At the a learned potential, on a structure that the potential relaxed and DFT didn't level, BaYPt2 (Pmn2_1) shows a V_MLIP (MLIP-relaxed geometry, not DFT-relaxed) of 24.93 A^3/atom, a MLIP formation energy (MLIP-relaxed structure, no DFT relaxation) of -0.952 eV/atom and an energy relative to competing phases from a machine-learning potential, on a geometry optimized with the potential but not with DFT of 40 meV per atom.